DFT results

NaO3 (space group P21) (+1% uniaxial strain along [001]) was studied in DFT (r2SCAN), where its minimum optical phonon frequency ω_min at the Γ point (imaginary modes negative) equals 82.80 cm-1.
SrAgO2 (space group P4/mmm) (-0.8% uniaxial strain along [001]) was studied in BEEF-vdW, where its minimum optical phonon frequency ω_min at the Γ point (imaginary modes negative) equals 78.26 cm-1.
SrLa2Hg3 (space group P4/mmm) (+3% shear strain between [100] and [001]) was studied in DFT (r2SCAN), where its minimum optical phonon frequency ω_min at the Γ point (imaginary modes negative) equals 38.15 cm-1.
K3Cs5S2Se2 (space group Cm) (+2.4% uniaxial strain along [100], other dimensions held) was studied in DFT-PBEsol, where its minimum optical phonon frequency ω_min at the Γ point (imaginary modes negative) equals 34.56 cm-1, its one-third of the trace of the high-frequency dielectric tensor equals 3.520 and its isotropically averaged refractive index n(λ → ∞) equals 1.876.